{"compound": "Mo4SeS", "space_group": "P3m1", "system": "on the lattice of Bi4SeS", "method": "rev-vdW-DF2", "mean distance to the nearest neighbour [Å]": 2.527, "mean distance from the Mo site to its first shell of neighbours [Å]": 2.619}
{"compound": "Ge2SSe", "space_group": "P21/m", "system": "+1.5% uniaxial strain along [010], other dimensions held", "method": "rev-vdW-DF2", "mean distance to the nearest neighbour [Å]": 2.498, "shortest distance from Se to its first shell of neighbours [Å]": 2.593, "longest distance from Se to its first shell of neighbours [Å]": 2.601}
{"compound": "gaspéite (NiCO3)", "system": "[11-20], [1-100] shear strain component = +3%", "method": "DFT (PBEsol)", "mean distance to the nearest neighbour [Å]": 1.440, "shortest distance from Ni to its first shell of neighbours [Å]": 2.022, "longest distance from Ni to its first shell of neighbours [Å]": 2.070}
{"compound": "orthorhombic O4 Ti1 Zr1", "space_group": "Cmmm", "system": "[001] axis strained by +1.5%, remaining dimensions unchanged", "method": "DFT (PBE)", "mean distance to the nearest neighbour [Å]": 2.017, "shortest distance from Ti to its first shell of neighbours [Å]": 1.982, "longest distance from Ti to its first shell of neighbours [Å]": 2.027}
{"compound": "NaCuH2Se2", "space_group": "Pccm", "system": "on the lattice of NaCuH2S2", "method": "DFT (PBE)", "mean distance to the nearest neighbour [Å]": 1.869, "mean distance from the Se site to its first shell of neighbours [Å]": 1.502}
{"compound": "vacancy-ordered double perovskite Cs2PtCl6", "system": "+1.5% biaxial (001) strain at constant perpendicular cell length", "method": "DFT (PBEsol)", "mean distance to the nearest neighbour [Å]": 2.616, "shortest distance from Cl to its first shell of neighbours [Å]": 2.323, "longest distance from Cl to its first shell of neighbours [Å]": 2.323}
{"compound": "hexagonal Au1 Ge1 Lu1", "space_group": "P6_3mc", "system": "[11-20] axis strained by +1.5%, remaining dimensions unchanged", "method": "DFT (PBE)", "mean distance to the nearest neighbour [Å]": 2.763, "shortest distance from Au to its first shell of neighbours [Å]": 2.668, "longest distance from Au to its first shell of neighbours [Å]": 2.958}
{"compound": "Mo1 Se4 Ta1", "system": "atomically thin sheet, under an in-plane biaxial strain of -2.4%", "method": "DFT (PBEsol)", "mean distance to the nearest neighbour [Å]": 2.534, "height between the outermost atoms [Å]": 3.418, "shortest distance from Ta to its first shell of neighbours [Å]": 2.545, "longest distance from Ta to its first shell of neighbours [Å]": 2.555}
{"compound": "orthorhombic Cs4 In1 P4 V1", "space_group": "I222", "system": "[010], [100] shear strain component = +6.75%", "method": "DFT (PBE)", "mean distance to the nearest neighbour [Å]": 2.791, "shortest distance from P to its first shell of neighbours [Å]": 2.314, "longest distance from P to its first shell of neighbours [Å]": 2.610}
{"compound": "rhombohedral O4 Sn1 Ti1", "space_group": "R-3m", "system": "in the HfSnO4 lattice", "method": "DFT (PBEsol)", "mean distance to the nearest neighbour [Å]": 2.168, "mean distance from the Ti site to its 8 nearest neighbours [Å]": 2.156}
{"compound": "monoclinic Ge4 S1 Se3", "space_group": "Pm", "system": "-2.4% biaxial (001) strain at constant perpendicular cell length", "method": "rev-vdW-DF2", "mean distance to the nearest neighbour [Å]": 2.526, "shortest distance from Ge to its first shell of neighbours [Å]": 2.441, "longest distance from Ge to its first shell of neighbours [Å]": 2.612}
{"compound": "trigonal Co2 Cu2 Ir1 Pt1", "space_group": "P3m1", "system": "[0001] axis strained by +1.5%, remaining dimensions unchanged", "method": "DFT (PBEsol)", "mean distance to the nearest neighbour [Å]": 2.545, "shortest distance from Pt to its first shell of neighbours [Å]": 2.625, "longest distance from Pt to its first shell of neighbours [Å]": 2.706}
{"compound": "O1 Sn1", "system": "atomically thin sheet, uniaxial strain ε_xx = +1.2%, x ∥ shortest lattice vector", "method": "DFT (PBE)", "mean distance to the nearest neighbour [Å]": 2.242, "height between the outermost atoms [Å]": 2.354, "shortest distance from O to its first shell of neighbours [Å]": 2.242, "longest distance from O to its first shell of neighbours [Å]": 2.257, "transverse strain in the plane [%]": -1.232}
{"compound": "rhombohedral Mo1 Na2 O6 Si1", "space_group": "R3", "system": "in the Na2TiMoO6 lattice", "method": "DFT (PBEsol)", "remark": "doubtful", "mean distance to the nearest neighbour [Å]": 1.960, "mean distance from the Si site to its 3 nearest neighbours [Å]": 1.736}
{"compound": "rhombohedral Co1 Ni3 Si4", "space_group": "R3", "system": "[0001], [11-20] shear strain component = +6.75%", "method": "DFT (PBE)", "mean distance to the nearest neighbour [Å]": 2.336, "shortest distance from Si to its first shell of neighbours [Å]": 2.319, "longest distance from Si to its first shell of neighbours [Å]": 2.865}
{"compound": "Mo1 Re1 S4", "system": "atomically thin sheet, under an in-plane biaxial strain of +1.5%", "method": "DFT (r2SCAN)", "mean distance to the nearest neighbour [Å]": 2.385, "height between the outermost atoms [Å]": 3.147, "shortest distance from Mo to its first shell of neighbours [Å]": 2.407, "longest distance from Mo to its first shell of neighbours [Å]": 2.453}
{"compound": "trigonal Al4 Ga1 In1 Sb6", "space_group": "P3m1", "system": "+1.6% biaxial (0001) strain at constant perpendicular cell length", "method": "DFT (PBE)", "mean distance to the nearest neighbour [Å]": 2.723, "shortest distance from Sb to its first shell of neighbours [Å]": 2.700, "longest distance from Sb to its first shell of neighbours [Å]": 2.877}
{"compound": "Ta7Co6", "space_group": "R-3m", "system": "+2.25% shear strain between [0001] and [11-20]", "method": "DFT (PBEsol)", "mean distance to the nearest neighbour [Å]": 2.520, "shortest distance from Ta to its first shell of neighbours [Å]": 2.474, "longest distance from Ta to its first shell of neighbours [Å]": 3.140}
{"compound": "monoclinic Ge1 Pd2 Pt2 Si3", "space_group": "Pm", "system": "[100], [010] shear strain component = +3%", "method": "DFT (r2SCAN)", "mean distance to the nearest neighbour [Å]": 2.436, "shortest distance from Pd to its first shell of neighbours [Å]": 2.431, "longest distance from Pd to its first shell of neighbours [Å]": 2.998}
{"compound": "Ag2H2OSe", "space_group": "Pm", "system": "+3% shear strain between [010] and [100]", "method": "DFT (PBEsol)", "mean distance to the nearest neighbour [Å]": 1.566, "shortest distance from Ag to its first shell of neighbours [Å]": 2.168, "longest distance from Ag to its first shell of neighbours [Å]": 2.360}
{"compound": "monoclinic Hf1 N8 Si5", "space_group": "Pm", "system": "in the GeSi5N8 lattice", "method": "DFT (PBE)", "mean distance to the nearest neighbour [Å]": 1.730, "mean distance from the Hf site to its 4 nearest neighbours [Å]": 1.947}
{"compound": "tetragonal O6 Pb2 Ti1 Zr1", "space_group": "I4mm", "system": "[001] axis strained by +1.5%, remaining dimensions unchanged", "method": "DFT (PBE)", "mean distance to the nearest neighbour [Å]": 2.050, "shortest distance from Ti to its first shell of neighbours [Å]": 1.792, "longest distance from Ti to its first shell of neighbours [Å]": 1.997}
{"compound": "trigonal F6 La1 Sc1", "space_group": "P-3m1", "system": "in the LuScF6 lattice", "method": "DFT (PBE)", "mean distance to the nearest neighbour [Å]": 2.148, "mean distance from the La site to its 8 nearest neighbours [Å]": 2.313}
{"compound": "tetragonal Al2 Ni1 Rh1", "space_group": "P4/mmm", "system": "-3.6% biaxial (001) strain at constant perpendicular cell length", "method": "DFT (PBEsol)", "mean distance to the nearest neighbour [Å]": 2.450, "shortest distance from Al to its first shell of neighbours [Å]": 2.430, "longest distance from Al to its first shell of neighbours [Å]": 3.045}
{"compound": "trigonal As2 Ge2 Te5", "space_group": "P-3m1", "system": "[11-20] axis strained by +3%, remaining dimensions unchanged", "method": "rev-vdW-DF2", "mean distance to the nearest neighbour [Å]": 2.915, "shortest distance from Ge to its first shell of neighbours [Å]": 2.960, "longest distance from Ge to its first shell of neighbours [Å]": 3.018}
{"compound": "monoclinic Al3 Co1 Ni3 Pt1", "space_group": "Pm", "system": "[001], [010] shear strain component = +4.5%", "method": "DFT (PBEsol)", "mean distance to the nearest neighbour [Å]": 2.415, "shortest distance from Pt to its first shell of neighbours [Å]": 2.549, "longest distance from Pt to its first shell of neighbours [Å]": 2.770}
{"compound": "trigonal Pt1 Se6 Sn2", "space_group": "P-3m1", "system": "[11-20] axis strained by +2.4%, remaining dimensions unchanged", "method": "PBE+D3(BJ)", "mean distance to the nearest neighbour [Å]": 2.660, "shortest distance from Sn to its first shell of neighbours [Å]": 2.719, "longest distance from Sn to its first shell of neighbours [Å]": 2.751}
{"compound": "GaAlSeO6", "space_group": "P-421m", "system": "on the lattice of GaAlTeO6", "method": "DFT (PBE)", "mean distance to the nearest neighbour [Å]": 1.900, "mean distance from the Se site to its 6 nearest neighbours [Å]": 1.878}
{"compound": "Li2NiW2O8", "space_group": "P-1", "system": "+2% biaxial strain in the (010) plane, other dimensions held", "method": "DFT (PBE)", "mean distance to the nearest neighbour [Å]": 1.906, "shortest distance from W to its first shell of neighbours [Å]": 1.796, "longest distance from W to its first shell of neighbours [Å]": 2.309}
{"compound": "trigonal Mo5 N6 Ti1", "space_group": "P-3m1", "system": "in the Hf5TiN6 lattice", "method": "DFT (PBE)", "mean distance to the nearest neighbour [Å]": 2.197, "mean distance from the Mo site to its 6 nearest neighbours [Å]": 2.259}
{"compound": "ZrGeO4", "space_group": "Cmmm", "system": "+3% uniaxial strain along [100], other dimensions held", "method": "DFT (PBEsol)", "mean distance to the nearest neighbour [Å]": 1.977, "shortest distance from O to its first shell of neighbours [Å]": 1.957, "longest distance from O to its first shell of neighbours [Å]": 2.120}
{"compound": "cubic Cr1 Mn2 Sn1", "space_group": "Fm-3m", "system": "in the WMn2Sn lattice", "method": "DFT (PBE)", "remark": "doubtful", "mean distance to the nearest neighbour [Å]": 2.638, "mean distance from the Cr site to its 8 nearest neighbours [Å]": 2.638}